PET-MAD-S 1.6 (machine-learned potential) predicts that trigonal ZnIr2Sn2 [P-3m1] has a lowest optical phonon at the zone centre (negative if imaginary) of 76.33 cm⁻¹. DFT (PBEsol) predicts that tetragonal Ga2SbS4 [I4/m] has a lowest optical phonon at the zone centre (negative if imaginary) of -34.14 cm⁻¹. DFT (PBEsol) predicts that tetragonal NbRu3Ge2 [P4/mmm] has a lowest optical phonon at the zone centre (negative if imaginary) of 87.38 cm⁻¹. DFT (PBEsol) predicts that Ta5Nb6Pd [Immm] has a lowest optical phonon at the zone centre (negative if imaginary) of 103.1 cm⁻¹. r2SCAN meta-GGA gives In2Al3P5 [C2] a lowest optical phonon at the zone centre (negative if imaginary) of 91.34 cm⁻¹. PET-OMat-S+D3(BJ) (machine-learned potential) predicts that monoclinic ordered GaSe0.25S0.75 [C2/m] has a lowest optical phonon at the zone centre (negative if imaginary) of 48.88 cm⁻¹. DFT (PBEsol) gives BaH2TeO2F4 [Pmn21] a lowest optical phonon at the zone centre (negative if imaginary) of 57.25 cm⁻¹. DFT (PBEsol) predicts that NaLi2CrO4 [I-42m] has a lowest optical phonon at the zone centre (negative if imaginary) of 127.2 cm⁻¹.